formula	system	theory	remark	ΔE_ads for the molecularly adsorbed state (negative = stable) [eV]
amorphous SiO2 with 4.1 OH per nm²	(cyclopentadienyl)tris(dimethylamido)hafnium adsorbed on a full inhibitor layer of (dimethylamino)dimethyl(octyl)silane (bound by SiMe2(nOct)(NMe2) + H* → SiC10H23* + C2H7N; 2.8 per nm²), 1.45 nm² cell	ωB97M-V//r2SCAN+rVV10	not checked against measurements; one patch of a glass that a learned potential made; the slab has a lower form	-1.24